DFT results

| Compound | Case | Functional | Remark | log10 of the forward rate coefficient in s⁻¹ at 200 °C | log10 of the forward rate coefficient in s⁻¹ at 300 °C | log10 of the forward rate coefficient in s⁻¹ at 400 °C |
|---|---|---|---|---|---|---|
| elementary step RuF5* → RuF4* + F* on Al-covered Ru(0001) with 13.8 preadsorbed Al atoms per nm² | slab area 1.02 × 10⁻¹⁴ cm² per cell | harmonic transition-state theory on r2SCAN+rVV10//rev-vdW-DF2 | the same calculation in rev-vdW-DF2 missed its lab check on clean surfaces' barriers; an adsorbed state may be short-lived; it may split as it lands; may be too fast, as any rise to the separated fragments isn't counted; further bonds break past the saddle | 12.2 | 12.4 | 12.5 |
| reaction Si2H6* → 2 SiH3* on Ir(111) precovered with 2.5 Me-amd per nm² | 1.61 nm² cell, Me-amd: N,N'-dimethylacetamidinate | harmonic transition-state theory on rev-vdW-DF2 | this method missed its lab check on clean surfaces' barriers; it may split as it lands; the path may rise further; only an estimate, as no saddle converged | 5.1 | 6.1 | 6.8 |